Calculated properties

| Compound | Method | Electron effective mass [mₑ] |
|---|---|---|
| ilmenite-type TaLiO$_3$ | PBE | 2.70 |